First-principles data

| Compound | Symmetry | Case | Method | Remark | Result |
|---|---|---|---|---|---|
| Y4CS3 | No. 139 | P on the S site (site 1 of 2), site fraction 1/12 | PBEsol | - | density of states within about 0.4 eV of the Fermi level 0.273 states/eV per atom |
| RbCaCl3(11-20) slab | No. 161 | film 15.1 angstroms in thickness | HSE06 | - | electron affinity 1.88 eV |
| Li4CuNBr2(100) slab | No. 71 | film 7.3 angstroms in thickness | WC | - | theoretical smallest direct gap 0.692 eV |
| Na2LaYSe4 | No. 10 | - | HSE06 | - | theoretical widest gap near the Fermi level 2.817 eV; theoretical gap between filled and empty levels 2.817 eV |
| MoRh | P4/mmm | (110) surface, 9.6 Å film | PBEsol | - | work function 4.58 eV |
| Y3Sc3In2N8 | No. 6 | Ge on the In site (site 1 of 2), site fraction 1/4 | optB86b-vdW | doubtful: it includes the strain energy of another functional's geometry | substitution energy 0.93 eV |
| MgCu2SiSe3Te | Cm | (010) surface, 16.3 Å film | r2SCAN | - | ionization potential 5.57 eV |
| wolframite-type GaTaO4 | P2/c | Na substituting for Ta, 1 in 8 | PBEsol | - | substitution energy 12.94 eV |
| ordered In0.25Al0.75BAs2 | No. 8 | - | PBEsol | - | density of states within about 0.4 eV of the Fermi level 0.111 states/eV per atom |
| Hf4In2BN(10-10) slab | No. 164 | film 11.5 angstroms in thickness | r2SCAN | - | work function 3.77 eV |
| Sr2MnTeO6 | I4/m | (100) surface, 11.2 Å film | PBEsol+DMFT | not the ground state | largest lasting moment of a d shell in the paramagnet 3.899 μB; largest instantaneous moment of a d shell 3.992 μB |
| cristobalite-like GeSe2 | No. 122 | Zn on the Ge site, 10% Zn substitution | HSE06 | doubtful: the k-mesh, or the interpolation on it, may be too coarse | net spin moment of the cell 0.251 μB; largest spin moment on one atom 0.039 μB |
| Zr4MoC4 | No. 87 | - | PBEsol+DMFT | doubtful: differences from other cells or methods may come from unequal k-meshes, smearings or other settings | mass enhancement of the quasiparticles 1.060 |
| Ni3Fe | No. 8 | neutral C interstitial defect, 32-atom supercell, Ni-rich conditions | LDA | doubtful: it includes the strain energy of another functional's geometry | formation energy 0.26 eV |
| CsCo3O6(100) slab | No. 12 | film 9.4 angstroms in thickness | r²SCAN+rVV10 | - | largest spin moment on one atom 0.648 μB |
| SrCrNiP2 | No. 119 | - | r2SCAN | - | density of states within about 0.2 eV of the Fermi level 0.593 states/eV per atom; shear modulus (Hill average) 52.11 GPa; Young's modulus (Hill average) 131.0 GPa; elastic constant C11 205.5 GPa; elastic constant C12 53.85 GPa; elastic constant C13 55.97 GPa |
| B1 ScS | - | Mg on the Sc site, site fraction 1/16 | r²SCAN+SOC | - | density of states within about 0.4 eV of the Fermi level 0.476 states/eV per atom |
| YSc3Al2N6 | P2/m | neutral Al vacancy, 24-atom cell | r2SCAN | doubtful | net spin moment of the cell 2.938 μB |
| Bi2InS4Cl | C2/m | - | r2SCAN | - | theoretical widest gap near the Fermi level 2.055 eV; theoretical gap between filled and empty levels 2.055 eV |
| TaMoS4 | No. 160 | Fe on the Ta site, site fraction 1/4 | r²SCAN+D3(BJ) | - | substitution energy 2.24 eV |
| CaMgPH | No. 129 | - | PBEsol | - | theoretical band gap 0.87 eV |
| BaIrNiZn(11-20) slab | No. 160 | film 8.5 angstroms in thickness | HSE06 | - | theoretical band gap 0.00 eV |
| Sr3AsSb | No. 59 | - | PET-OMAD-S+D3(BJ) (machine-learned potential) | - | lowest optical phonon at the zone centre (negative if imaginary) 20.26 cm⁻¹ |
| Pb2ClF5 | No. 107 | - | PBEsol | - | hole mass (harmonic mean over directions) 0.797 m_e; highest zone-centre vibration of the computed cell 462.1 cm⁻¹ |